Simulation summary

the aqueous half-reaction [MoOF3(OH)(H2O)] + H⁺ + e⁻ ⇌ [MoOF3(H2O)2] was studied in r²SCAN-D4/SMD//B3LYP-D4 with 12 explicit outer waters (remark: the method's mean absolute error on like measurements is 0.30 V; a species often fell apart among outer waters), where its standard-state reduction potential referenced to SHE equals 0.57 V. the aqueous half-reaction [Mn(HO2)(H2O)5]²⁺ + e⁻ ⇌ [Mn(HO2)(H2O)5]⁺ (ligand, in any protonation state: peroxide) was studied in ωB97M-V/SMD//B3LYP-D4 with 12 explicit outer waters (remark: the method's mean absolute error on like measurements is 0.19 V; spin-contaminated), where its standard-state reduction potential referenced to SHE equals 0.99 V. Within PBE0-D3(BJ)/SMD//B3LYP-D4 with 12 explicit outer waters, the aqueous half-reaction [CrO3F]⁻ + 2 H2O + 3 H⁺ + 3 e⁻ ⇌ [CrF(OH)3(H2O)2]⁻ (remark: the method's mean absolute error on like measurements is 0.19 V) is found to have a standard-state reduction potential referenced to SHE of 1.32 V. Within PBE0-D3(BJ)/SMD//B3LYP-D4 with 12 explicit outer waters, the aqueous half-reaction [MoOF5(OH)]²⁻ + e⁻ ⇌ [MoOF5(OH)]³⁻ (remark: the method's mean absolute error on like measurements is 0.19 V) is found to have a standard-state reduction potential referenced to SHE of -0.26 V. Within PBE0-D3(BJ)/SMD//B3LYP-D4 with no outer waters and a literature proton hydration energy, the aqueous half-reaction [MoOF(OH)2(H2O)2] + e⁻ ⇌ [MoF(OH)4(H2O)]⁻ (remark: the same calculation in ωB97M-V/SMD missed its lab check; the method's mean absolute error on like measurements is 0.38 V) is found to have a standard-state reduction potential referenced to SHE of -0.85 V. Within r²SCAN-D4/SMD//B3LYP-D4 with 12 explicit outer waters, the aqueous half-reaction [VOF2(H2O)3]⁺ + H⁺ + e⁻ ⇌ [VF2(OH)(H2O)3]⁺ (remark: the method's mean absolute error on like measurements is 0.30 V) is found to have a standard-state reduction potential referenced to SHE of 0.37 V. the aqueous half-reaction [RuF2(H2O)4]⁺ + e⁻ ⇌ [RuF2(H2O)4] was studied in r²SCAN-D4/SMD//B3LYP-D4 with no outer waters and a literature proton hydration energy (remark: the same calculation in ωB97M-V/SMD missed its lab check; the method's mean absolute error on like measurements is 0.26 V), where its standard-state reduction potential referenced to SHE equals -0.76 V. Within LC-ωPBE-D3(BJ)/SMD//B3LYP-D4 with no outer waters and a literature proton hydration energy, the electrode reaction [Ru(C2O4)(H2O)4]⁺ + e⁻ = [Ru(C2O4)(H2O)4] in aqueous solution (ligand, in any protonation state: oxalate) (remark: the same calculation in ωB97M-V/SMD missed its lab check; the method's mean absolute error on like measurements is 0.44 V) is found to have a standard-state reduction potential referenced to SHE of 0.17 V. the aqueous half-reaction [Co(C3H4N2)(H2O)5]³⁺ + e⁻ ⇌ [Co(C3H4N2)(H2O)5]²⁺ (ligand, in any protonation state: pyrazole) was studied in ωB97M-V/SMD//B3LYP-D4 with 12 explicit outer waters (remark: the method's mean absolute error on like measurements is 0.19 V), where its standard-state reduction potential referenced to SHE equals 1.68 V. Within ωB97M-V/SMD//B3LYP-D4 with 12 explicit outer waters, the aqueous half-reaction [MnF4(H2O)2]⁻ + e⁻ ⇌ [MnF4(H2O)2]²⁻ (remark: the method's mean absolute error on like measurements is 0.19 V) is found to have a standard-state reduction potential referenced to SHE of 0.52 V. Within ωB97M-V/SMD//B3LYP-D4 with 12 explicit outer waters, the aqueous half-reaction [Ni(OH)(H2O)5]²⁺ + H⁺ + e⁻ ⇌ [Ni(H2O)6]²⁺ (remark: the method's mean absolute error on like measurements is 0.19 V; a ligand is largely a radical, so the oxidation state is only formal) is found to have a standard-state reduction potential referenced to SHE of 2.68 V. the aqueous half-reaction [Fe(C3H4N2)(H2O)5]³⁺ + e⁻ ⇌ [Fe(C3H4N2)(H2O)5]²⁺ (ligand, in any protonation state: imidazole) was studied in ωB97M-V/SMD//B3LYP-D4 with no outer waters and a literature proton hydration energy (remark: this method missed its lab check; the method's mean absolute error on like measurements is 0.49 V), where its standard-state reduction potential referenced to SHE equals 1.80 V. the aqueous half-reaction [Ir(OH)5(H2O)]⁻ + H⁺ + e⁻ ⇌ [Ir(OH)4(H2O)2]⁻ was studied in ωB97M-V/SMD//B3LYP-D4 with no outer waters (remark: this method missed its lab check; the method's mean absolute error on like measurements is 0.49 V), where its standard-state reduction potential referenced to SHE equals 0.42 V. Within ωB97M-V/C-PCM//B3LYP-D4 with no outer waters, the aqueous half-reaction [SbOF(OH)4]²⁻ + 2 H⁺ + 2 e⁻ ⇌ [SbF(OH)4]²⁻ + H2O (remark: the same calculation in ωB97M-V/SMD missed its lab check) is found to have a standard-state reduction potential referenced to SHE of 0.39 V. the aqueous half-reaction [V(OH)(H2O)5]²⁺ + e⁻ ⇌ [V(OH)(H2O)5]⁺ was studied in LC-ωPBE-D3(BJ)/SMD//B3LYP-D4 with no outer waters and a literature proton hydration energy (remark: the same calculation in ωB97M-V/SMD missed its lab check; the method's mean absolute error on like measurements is 0.44 V), where its standard-state reduction potential referenced to SHE equals -0.41 V. Within ωB97M-V/SMD//B3LYP-D4 with 12 explicit outer waters, the aqueous half-reaction [Te(OH)6] + 2 e⁻ ⇌ [TeO2(OH)2]²⁻ + 2 H2O (remark: the method's mean absolute error on like measurements is 0.19 V) is found to have a standard-state reduction potential referenced to SHE of 0.37 V. the aqueous half-reaction [TeO(OH)5]⁻ + 2 H⁺ + 2 e⁻ ⇌ [TeO2(OH)]⁻ + 3 H2O was studied in LC-ωPBE-D3(BJ)/SMD//B3LYP-D4 with no outer waters (remark: the same calculation in ωB97M-V/SMD missed its lab check; the method's mean absolute error on like measurements is 0.44 V), where its standard-state reduction potential referenced to SHE equals 0.99 V. Within r²SCAN-D4/SMD//B3LYP-D4 with no outer waters, the aqueous half-reaction [MoF(OH)3(H2O)2] + H⁺ + e⁻ ⇌ [MoF(OH)2(H2O)3] (remark: the same calculation in ωB97M-V/SMD missed its lab check; the method's mean absolute error on like measurements is 0.26 V) is found to have a standard-state reduction potential referenced to SHE of -0.65 V. Within ωB97M-V/SMD//B3LYP-D4 with no outer waters and a literature proton hydration energy, the aqueous half-reaction [Ir(NH3)6]⁴⁺ + e⁻ ⇌ [Ir(NH3)6]³⁺ (remark: this method missed its lab check; the method's mean absolute error on like measurements is 0.49 V) is found to have a standard-state reduction potential referenced to SHE of 3.15 V. Within ωB97M-V/SMD//B3LYP-D4 with no outer waters, the aqueous half-reaction [MoO3(OH)]⁻ + H2O + H⁺ + e⁻ ⇌ [MoO(OH)4]⁻ (remark: this method missed its lab check; the method's mean absolute error on like measurements is 0.49 V) is found to have a standard-state reduction potential referenced to SHE of -0.05 V. Within ωB97M-V/C-PCM//B3LYP-D4 with no outer waters and a literature proton hydration energy, the aqueous half-reaction [RuF4(H2O)2] + e⁻ ⇌ [RuF4(H2O)2]⁻ (remark: the same calculation in ωB97M-V/SMD missed its lab check) is found to have a standard-state reduction potential referenced to SHE of 1.06 V. Within PBE0-D3(BJ)/SMD//B3LYP-D4 with 12 explicit outer waters, the aqueous half-reaction [VO(OH)3] + H2O + H⁺ + e⁻ ⇌ [VO(OH)2(H2O)2] (remark: the method's mean absolute error on like measurements is 0.19 V) is found to have a standard-state reduction potential referenced to SHE of 0.68 V. Within PBE0-D3(BJ)/SMD//B3LYP-D4 with no outer waters and a literature proton hydration energy, the aqueous half-reaction [VO2Cl(OH)]⁻ + H2O + e⁻ ⇌ [VOCl(OH)3]²⁻ (remark: the same calculation in ωB97M-V/SMD missed its lab check; the method's mean absolute error on like measurements is 0.38 V) is found to have a standard-state reduction potential referenced to SHE of -0.37 V. Within PBE0-D3(BJ)/SMD//B3LYP-D4 with no outer waters and a literature proton hydration energy, the aqueous half-reaction [Au(C2O4)(OH)(H2O)] + 2 e⁻ ⇌ [Au(C2O4)(OH)]²⁻ + H2O (ligand, in any protonation state: oxalate) (remark: the same calculation in ωB97M-V/SMD missed its lab check; the method's mean absolute error on like measurements is 0.38 V) is found to have a standard-state reduction potential referenced to SHE of 0.93 V. Within PBE0-D3(BJ)/SMD//B3LYP-D4 with 12 explicit outer waters, the aqueous half-reaction [Cu(C3H5NO2S)(H2O)3] + e⁻ ⇌ [Cu(C3H5NO2S)(H2O)]⁻ + 2 H2O (ligand, in any protonation state: L-cysteinate) (remark: the method's mean absolute error on like measurements is 0.19 V) is found to have a standard-state reduction potential referenced to SHE of -0.17 V. the aqueous half-reaction [VO2Cl(OH)]⁻ + H2O + H⁺ + e⁻ ⇌ [VOCl(OH)2(H2O)]⁻ was studied in r²SCAN-D4/SMD//B3LYP-D4 with no outer waters (remark: the same calculation in ωB97M-V/SMD missed its lab check; the method's mean absolute error on like measurements is 0.26 V), where its standard-state reduction potential referenced to SHE equals -0.09 V. the aqueous half-reaction [RuO4]⁻ + H2O + e⁻ ⇌ [RuO3(OH)2]²⁻ was studied in PBE0-D3(BJ)/SMD//B3LYP-D4 with 12 explicit outer waters (remark: the method's mean absolute error on like measurements is 0.19 V), where its standard-state reduction potential referenced to SHE equals 0.95 V. Within r²SCAN-D4/SMD//B3LYP-D4 with no outer waters and a literature proton hydration energy, the aqueous half-reaction [CuF(H2O)5]⁺ + e⁻ ⇌ [CuF(H2O)2] + 3 H2O (remark: the same calculation in ωB97M-V/SMD missed its lab check; the method's mean absolute error on like measurements is 0.26 V) is found to have a standard-state reduction potential referenced to SHE of 0.11 V. the aqueous half-reaction [Ru(OH)3(H2O)3] + H⁺ + e⁻ ⇌ [Ru(OH)2(H2O)4] was studied in PBE0-D3(BJ)/SMD//B3LYP-D4 with 12 explicit outer waters (remark: the method's mean absolute error on like measurements is 0.19 V), where its standard-state reduction potential referenced to SHE equals -0.25 V. Within ωB97M-V/SMD//B3LYP-D4 with no outer waters, the aqueous half-reaction [Pd(OH)2(H2O)4]²⁺ + 2 H⁺ + 2 e⁻ ⇌ [Pd(H2O)4]²⁺ + 2 H2O (remark: this method missed its lab check; the method's mean absolute error on like measurements is 0.49 V) is found to have a standard-state reduction potential referenced to SHE of 1.93 V. Within r²SCAN-D4/SMD//B3LYP-D4 with 12 explicit outer waters, the aqueous half-reaction [Co(HO2)(H2O2)(O2)(H2O)3] + e⁻ ⇌ [Co(HO2)3(H2O)3]⁻ (ligand, in any protonation state: peroxide) (remark: the method's mean absolute error on like measurements is 0.30 V; a ligand is largely a radical, so the oxidation state is only formal) is found to have a standard-state reduction potential referenced to SHE of 0.77 V. Within ωB97M-V/C-PCM//B3LYP-D4 with no outer waters and a literature proton hydration energy, the aqueous half-reaction [MoOCl(OH)2(H2O)2] + e⁻ ⇌ [MoCl(OH)4(H2O)]⁻ (remark: the same calculation in ωB97M-V/SMD missed its lab check) is found to have a standard-state reduction potential referenced to SHE of -0.39 V.